pristine iridium (111) substrate, C atom (in C5O5W; bonded to O and W; one of 3 alike) of the adsorbed product of the step W(CO)6 → W(CO)5* + CO*, coverage = 0.98/nm2 by r2SCAN on r2SCAN+rVV10 geometries (remark: the product may have lower forms) → Bader charge of C (ground state) 0.88 e, Bader charge of C (with the core hole, counting its charge) 0.23 e, adsorbate's gain of Bader electrons with the core hole (which overstates the charge transfer) 0.91, range of the initial-state C 1s shifts over the like atoms (highest less lowest) 0.12 eV
low-cristobalite SiO2 (101) facet terminated by single silanols at 4.9/nm², C atom (in C3H9O4Si; bonded to 3 H and C) of the adsorbed product of the step O-SiHMe(OEt)* + O3 → O-SiH(OEt)(OOOMe)* (earlier: SiHMe(OEt)2 binds at O-H and loses OEt as EtOH), coverage = 0.61/nm2 by r2SCAN on r2SCAN+rVV10 geometries (remark: the product may have lower forms) → Bader charge of C (ground state) -0.04 e, Bader charge of C (with the core hole, counting its charge) -1.12 e, adsorbate's gain of Bader electrons with the core hole (which overstates the charge transfer) 0.06
amorphous Si2N2O surface bearing 1.7 NH2, 3.4 OH and 3.4 NH nm⁻², C atom (in CH3O3S, which has no bond to the surface; bonded to 3 H and S) of reacted MeSO3H (split into CH3O3S (with no bond to the surface) and H (on N)), coverage = 0.85/nm2 by r2SCAN on r2SCAN+rVV10 geometries (remark: one small patch, and a learned potential made the glass; the surface is metastable, as it has a lower form; other products may be lower) → Bader charge of C (ground state) -0.15 e, Bader charge of C (with the core hole, counting its charge) -1.19 e, adsorbate's gain of Bader electrons with the core hole (which overstates the charge transfer) 0.08
clean m-ZrO2(001), C atom (in C5H7O2; bonded to O and 2 C; one of 2 alike) of reacted acetylacetone (enol) (split into C5H7O2 (on Zr) and H (on O)), coverage = 0.93/nm2 by r2SCAN on r2SCAN+rVV10 geometries (remark: the surface is metastable, as it has a lower form; other products may be lower) → Bader charge of C (ground state) 0.77 e, range of the initial-state C 1s shifts over the like atoms (highest less lowest) 0.06 eV
4H-SiC in P63mc, C on Si's site next to Ti on Si's site, 4H polytype, charge 0, on the Si site with 4 C at 1.88 to 1.89 Å by r²SCAN → Bader charge of C (one atom 1.0 Å from the defect's centre) -1.77 e, Bader charge of C (one atom 1.5 Å from the defect's centre) 0.10 e, Bader charge of C (one atom 2.2 Å from the defect's centre) -2.01 e, Bader charge of C (one atom 2.3 Å from the defect's centre) -2.02 e, Bader charge of C (one atom 2.5 Å from the defect's centre) -2.51 e, Bader charge of C (one atom 2.6 Å from the defect's centre) -2.50 e
amorphous Al2O3 surface at a coverage of 7.2 OH per nm², C atom (bonded to 3 H and C; one of 12 alike) of intact adsorbed Hf(OtBu)4, coverage = 0.45/nm2 by r2SCAN on r2SCAN+rVV10 geometries (remark: one small patch, and a learned potential made the glass; the surface is metastable, as it has a lower form; partly dissociated, with a bond stretched by over 18%; a bond of the surface opens) → Bader charge of C (ground state) 0.02 e, Bader charge of C (with the core hole, counting its charge) -1.10 e, adsorbate's gain of Bader electrons with the core hole (which overstates the charge transfer) 0.06, range of the initial-state C 1s shifts over the like atoms (highest less lowest) 0.89 eV
HfO2(-111) (monoclinic, hydroxylated, 2.3 terminal OH + 2.3 bridging OH + 2.3 H2O per nm²), C atom (in C5HF6O2; bonded to O and 2 C; one of 2 alike) of reacted hexafluoroacetylacetone (enol) (split into C5HF6O2 (on Hf) and H (on O)), coverage = 0.76/nm2 by r2SCAN on r2SCAN+rVV10 geometries (remark: other products may be lower; less sure, as electrons probably drifted into a level that the hole pulls down) → Bader charge of C (with the core hole, counting its charge) -0.21 e, adsorbate's gain of Bader electrons with the core hole (which overstates the charge transfer) 0.21
hydroxylated anatase TiO2(001), with 4.7 terminal OH per nm², C atom (in C2H6Ga; bonded to 3 H and Ga; one of 2 alike) of the adsorbed product of the step O-H* + GaMe3 → O-GaMe2* + CH4, coverage 0.78 per nm² by r2SCAN on r2SCAN+rVV10 geometries (remark: the real surface's full reconstruction is left out; the product may have lower forms) → Bader charge of C (ground state) -0.42 e, Bader charge of C (with the core hole, counting its charge) -1.20 e, adsorbate's gain of Bader electrons with the core hole (which overstates the charge transfer) 0.14
bare diamond(100), with symmetric dimers (2×1), surface C atom (bonded to 3 C, and to Si of the adsorbate; 0.1 Å above the adsorbate-free surface's top heavy atom) beside reacted SiH4 (split into SiH3 (on C) and H (on C)), coverage = 0.99/nm2 by r2SCAN on r2SCAN+rVV10 geometries (remark: other products may be lower) → Bader charge of C (ground state) -0.61 e, Bader charge of C (with the core hole, counting its charge) -1.18 e
bare β-Si3N4(0001), C atom (in C2H8NSi; bonded to 3 H and N; one of 2 alike) of reacted SiH3(NMe2) (split into C2H8NSi (on N and Si) and H (on Si)), coverage 0.67 per nm² by r2SCAN on r2SCAN+rVV10 geometries (remark: the surface is metastable, as it has a lower form; other products may be lower) → Bader charge of C (ground state) 0.21 e, Bader charge of C (with the core hole, counting its charge) -0.81 e, adsorbate's gain of Bader electrons with the core hole (which overstates the charge transfer) 0.16, range of the initial-state C 1s shifts over the like atoms (highest less lowest) 0.21 eV
pristine aluminum (111) substrate, C atom (bonded to 3 H and C; one of 2 alike) of intact adsorbed AlMe2(OiPr), coverage = 0.91/nm2 by r2SCAN on r2SCAN+rVV10 geometries → Bader charge of C (ground state) -0.03 e, range of the initial-state C 1s shifts over the like atoms (highest less lowest) 0.06 eV
clean RuAl(110) surface, C atom (bonded to H and 2 C, and to Ru of the surface; one of 2 alike) of intact adsorbed RuCp2, coverage = 1.00/nm2 by r2SCAN on r2SCAN+rVV10 geometries (remark: partly dissociated, with a bond stretched by over 18%; at best metastable, as a reacted form is lower) → Bader charge of C (ground state) -0.12 e, Bader charge of C (with the core hole, counting its charge) -1.12 e, adsorbate's gain of Bader electrons with the core hole (which overstates the charge transfer) 0.91
pristine rhodium (111) substrate, C atom (bonded to O and Co; one of 2 alike) of intact adsorbed dicobalt hexacarbonyl tert-butylacetylene, coverage = 1.01/nm2 by r2SCAN on r2SCAN+rVV10 geometries (remark: partly dissociated, with a bond stretched by over 18%; at best metastable, as a reacted form is lower) → Bader charge of C (with the core hole, counting its charge) 0.33 e, range of the initial-state C 1s shifts over the like atoms (highest less lowest) 0.26 eV
GaAs(110) with one OH adsorbed at each top-layer Ga site and one H at each top-layer As site, C atom (in C2H5Zn; bonded to 2 H, C and Zn) of the adsorbed product of the step O-H* + ZnEt2 → O-ZnEt* + C2H6, coverage = 0.74/nm2 by r2SCAN on r2SCAN+rVV10 geometries (remark: the surface is metastable, as it has a lower form; the product may have lower forms) → Bader charge of C (ground state) -0.21 e, Bader charge of C (with the core hole, counting its charge) -1.11 e, adsorbate's gain of Bader electrons with the core hole (which overstates the charge transfer) 0.20
bare Ge(100) p(2×2) surface with tilted dimers, C atom (in C2H6N; bonded to 3 H and N; one of 2 alike) of the adsorbed product of the step Ti(NMe2)4 → Ti(NMe2)3* + NMe2*, coverage = 0.78/nm2 by r2SCAN on r2SCAN+rVV10 geometries (remark: the product may have lower forms) → Bader charge of C (ground state) 0.38 e, Bader charge of C (with the core hole, counting its charge) -0.76 e, adsorbate's gain of Bader electrons with the core hole (which overstates the charge transfer) 0.17, range of the initial-state C 1s shifts over the like atoms (highest less lowest) 0.12 eV
Si0.5Ge0.5(100)-p(2×2) (clean, asymmetric-dimer model), C atom (bonded to 3 H and C; one of 2 alike) of intact adsorbed acetylacetone (enol), coverage = 0.82/nm2 by r2SCAN on r2SCAN+rVV10 geometries (remark: one random arrangement of the alloy) → Bader charge of C (ground state) 0.03 e, Bader charge of C (with the core hole, counting its charge) -1.13 e, adsorbate's gain of Bader electrons with the core hole (which overstates the charge transfer) 0.26, range of the initial-state C 1s shifts over the like atoms (highest less lowest) 0.05 eV